Computed values

| Compound | Space group | System | measured | Functional | Remark | Calculated bandgap [eV] |
|---|---|---|---|---|---|---|
| tetragonal ZrSiO₄ | P4̄2₁m | on the lattice of GeSiO4 | unstrained ZrSiO4 (phase not stated): band gap = 6.5 eV | PBE0@PBE | - | 5.69 |
| tetragonal Hf₂CaSrO₆ | P4/mmm | - | - | DFT-PBE | - | 3.82 |
| monoclinic Sn₃TiS₄Se₄ | C2/m | -2.4% uniaxial strain along [001] | - | r2SCAN+rVV10 | doubtful: the gap is so narrow that the bands may be crossed or inverted | 0.04 |
| tetragonal AlGaSb₂ | P4̄m2 | - | - | DFT (LDA) | - | 0.40 |
| LaLuTa2O8 | C2 | +2% biaxial strain in the (001) plane, other dimensions held | - | HSE06@PBE | - | 5.97 |
| orthorhombic Zr₂SiAs | Pmn2₁ | - | - | DFT-PBEsol | - | 0.00 |
| orthorhombic TaScO₄ | Pnc2 | -1.6% uniaxial strain along [001] | - | DFT-PBE | - | 3.50 |
| rhombohedral TiCaO₃ | R3m | - | TiCaO3 (Pnma): band gap = 3.4 eV | HSE03 | - | 3.53 |
| tetragonal TiO₂ | P4₂/mnm | on the lattice of SnO2 | unstrained TiO2 (rutile, P42/mnm): band gap = 3.05 eV (298 K) | B3LYP | - | 3.16 |
| cubic PbTiO3 | Pm-3m | started as Pm-3m | - | DFT-r2SCAN | - | 1.94 |
| trigonal ScGe₂SbTe₅ | P3m1 | -3% biaxial strain in the (0001) plane | - | DFT-HSE06 | - | 0.47 |
| ZnSnO3 | R3c | - | band gap = 3.4 eV | HSE06@PBE | - | 2.73 |